First-principles data

| Formula | Case | Functional | Remark | Result |
|---|---|---|---|---|
| a-In–Ga–Zn–O with cation ratio In:Ga:Zn = 1:4:1 | O atom (bonded to 1 In, 1 Ga and 1 Zn at 1.84 to 2.08 Å), defect-free, quenched sample 3 | LAK on r2SCAN geometries | such values missed their lab check; a learned potential made the glass | oxygen-17 quadrupolar coupling C_Q 4.24 MHz |
| amorphous In-Ga mixed oxide with a molar In-to-Ga ratio of 1:1 | O atom (bonded to 3 In and 1 Ga at 1.87 to 2.31 Å), defect-free, quenched sample 8 | r2SCAN with semicore states | such values missed their lab check; a learned potential made the glass | oxygen-17 quadrupolar coupling C_Q -3.29 MHz |
| amorphous In-Zn mixed oxide with a molar In-to-Zn ratio of 1:3 | O atom (bonded to 3 In; 3.33 Å from the defect) at an O vacancy holding two H (charge 0; as two H on metals; the missing O was bonded to 3 In and 1 Zn; nearest metals In at 1.7 Å, Zn at 2.3 Å, In at 2.4 Å, In at 2.7 Å and In at 3.6 Å) | HSE06 on r2SCAN geometries | such values missed their lab check; a learned potential made the glass | oxygen-17 quadrupolar coupling C_Q 5.06 MHz |
| a-In–Ga–Zn–O with cation ratio In:Ga:Zn = 1:2:1 | O atom (bonded to 1 In and 3 Zn; 3.61 Å from the defect) at an O vacancy holding two H (charge 0; as two H on metals; the missing O was bonded to 2 Ga and 1 Zn; nearest metals Ga at 1.7 Å, Zn at 2.6 Å, Ga at 2.6 Å, Ga at 3.1 Å and Ga at 3.1 Å) | HSE06 on r2SCAN geometries | such values missed their lab check; a learned potential made the glass; includes a lasting rearrangement of the glass | oxygen-17 quadrupolar coupling C_Q -2.26 MHz |
| amorphous In-Ga oxide (In:Ga = 2:1) | O atom (bonded to 1 In and 2 Ga; 2.95 Å from the defect) at an O vacancy holding one H (charge +1; as H on metal; the missing O was bonded to 4 In; nearest metals In at 2.2 Å, In at 2.2 Å, In at 2.5 Å, In at 2.6 Å and Ga at 3.6 Å) | HSE06 on r2SCAN geometries | such values missed their lab check; a learned potential made the glass | oxygen-17 quadrupolar coupling C_Q 5.75 MHz |
| amorphous In-Ga oxide (In:Ga = 3:1) | O atom (bonded to 2 In and 1 Ga; 2.86 Å from the defect) at an O vacancy (charge +2; the missing O was bonded to 3 In; nearest metals In at 2.5 Å, In at 2.6 Å, In at 2.9 Å, Ga at 3.1 Å and In at 3.2 Å) | DFT (r2SCAN) | such values missed their lab check; a learned potential made the glass; includes a lasting rearrangement of the glass | oxygen-17 quadrupolar coupling C_Q 6.33 MHz; asymmetry ηQ of the quadrupole coupling tensor 0.79 |
| a-In–Ga–Zn–O with cation ratio In:Ga:Zn = 2:1:3 | O atom (bonded to 1 In and 3 Zn at 1.95 to 2.11 Å), defect-free, quenched sample 6 | LAK on r2SCAN geometries | such values missed their lab check; a learned potential made the glass; the sign means little, as η is near 1 | oxygen-17 quadrupolar coupling C_Q -2.15 MHz |
| amorphous In-Ga oxide (In:Ga = 1:5) | O atom (bonded to 3 Ga; 2.78 Å from the defect) at an O vacancy holding one H (charge -1; as H on metal; the missing O was bonded to 1 In and 2 Ga; nearest metals Ga at 1.7 Å, In at 1.8 Å, Ga at 2.2 Å, Ga at 3.2 Å and Ga at 3.3 Å) | HSE06 on r2SCAN geometries | such values missed their lab check; a learned potential made the glass; metals trap two of the electrons, and in HSE06 such forms are almost never as stable as charge +1 | oxygen-17 quadrupolar coupling C_Q 4.59 MHz |
| a-In–Ga–Zn–O with cation ratio In:Ga:Zn = 1:3:6 | O atom (bonded to 1 Ga and 2 Zn at 1.82 to 1.94 Å), defect-free, quenched sample 7 | LAK on r2SCAN geometries | such values missed their lab check; a learned potential made the glass; the sign means little, as η is near 1 | oxygen-17 quadrupolar coupling C_Q -2.90 MHz |
| a-In–Ga–Zn–O with cation ratio In:Ga:Zn = 2:1:2 | O atom (neighbours Ga at 1.93 Å (which has 4 O), Ga at 1.93 Å (4 O), Zn at 2.00 Å (4 O), Zn at 2.05 Å (2 O); 2.86 Å from the defect) at an O vacancy with one H 2.2 Å away (charge -1; as H on metal; the missing O was bonded to 2 In and 1 Zn; the metals nearest to the vacant site are Zn at 1.7 Å, In at 2.0 Å, In at 2.4 Å, Zn at 2.9 Å and Ga at 3.5 Å) | HSE06 on r2SCAN geometries | such values missed their lab check; a learned potential made the glass; metals trap two of the electrons, and in HSE06 such forms are almost never as stable as charge +1 | oxygen-17 quadrupolar coupling C_Q 1.54 MHz; asymmetry ηQ of the quadrupole coupling tensor 0.76 |
| a-In–Ga–Zn–O with cation ratio In:Ga:Zn = 5:1:6 | O atom (bonded to 2 In and 1 Zn; 3.47 Å from the defect) at an O vacancy holding one H (charge -1; as H on metal; the missing O was bonded to 3 In and 1 Zn; nearest metals Zn at 1.7 Å, In at 1.9 Å, In at 2.7 Å, Zn at 3.1 Å and In at 3.2 Å) | DFT (r2SCAN) | such values missed their lab check; a learned potential made the glass; metals trap two of the electrons, and in HSE06 such forms are almost never as stable as charge +1 | oxygen-17 quadrupolar coupling C_Q 4.01 MHz; asymmetry ηQ of the quadrupole coupling tensor 0.36 |
| a-In–Ga–Zn–O with cation ratio In:Ga:Zn = 2:3:1 | O atom (bonded to 1 In and 2 Ga; 3.07 Å from the defect) at an O vacancy (charge +2; the missing O was bonded to 2 Ga and 1 Zn; nearest metals Zn at 2.2 Å, In at 2.5 Å, Ga at 2.7 Å, Ga at 3.0 Å and Zn at 3.2 Å) | LAK on r2SCAN geometries | such values missed their lab check; a learned potential made the glass | oxygen-17 quadrupolar coupling C_Q 5.65 MHz |